Simulation summary

1. CsSbF6 in R-3: r2SCAN density 4.23 g/cm³, cohesive energy 3.86 eV/atom
2. monoclinic CsAg$_3$Se$_2$ in #12: r²SCAN+rVV10 density 6.61 g/cm³, cohesive energy 3.11 eV/atom
3. rhombohedral RbIrS$_2$ in #166: PBE density 6.62 g/cm³, energy above competing phases -56 meV/atom, cohesive energy 4.23 eV/atom
4. tetragonal MnTlSb in #129: r2SCAN density 7.48 g/cm³, energy above competing phases 10 meV/atom, cohesive energy 2.77 eV/atom, states at Fermi level 0.08 per eV per atom
5. triclinic Li$_{11}$Co$_7$Mn$_2$O$_{20}$ in #2: r²SCAN+U density 4.74 g/cm³, energy above competing phases 22 meV/atom
6. tetragonal ScTa$_2$Au$_2$ in #139: r2SCAN density 14.27 g/cm³, energy above competing phases 280 meV/atom, cohesive energy 5.60 eV/atom, states at Fermi level 0.83 per eV per atom
7. H6Si5O7 in C2: PBE density 1.33 g/cm³, energy above competing phases 26 meV/atom, cohesive energy 4.84 eV/atom
8. triclinic K$_3$CuFe$_2$O$_5$ in #1: r²SCAN+rVV10 density 3.45 g/cm³, energy above competing phases 67 meV/atom, cohesive energy 4.38 eV/atom